In2Ga2P3As (P1), neutral Ga vacancy defect (site 4 of 4), supercell of 32 atoms / LDA / largest on-site spin moment: 0.489 μ_B
Pb5CdSe6 (C2/m), (010) face, t_film = 19.1 Å / BLYP / valence band maximum below the vacuum level: 4.33 eV
Y4GeBiSe2 (P2/m), P incorporated on the Bi sublattice, sublattice concentration 1/4 / HSE06 / DOS near EF (about ±0.4 eV): 0.227 states/eV per atom
Ti2CoIn (C2/m), (100) face, t_film = 12.3 Å / HSE06 (remark: doubtful: it includes the strain energy of another functional's geometry) / γ_surf: 1.74 J m⁻²
CuCoCr4S8 (F-43m), neutral H at an interstitial site, 28-atom cell, chemical potentials of the pure elements / PBEsol (remark: doubtful) / defect formation energy: 0.21 eV
RbGeFBr2 (P21/m), Bi incorporated on the Ge sublattice, sublattice concentration 1/6 / r²SCAN / substitution energy: 1.17 eV
padmaite (PdBiSe), (001) face, t_film = 9.6 Å / r²SCAN+SOC (remark: doubtful: it includes the strain energy of another functional's geometry) / γ_surf: 0.48 J m⁻²
Co2Hf3Ge4 (C2/m) / PBEsol / DOS near EF (about ±0.4 eV): 0.572 states/eV per atom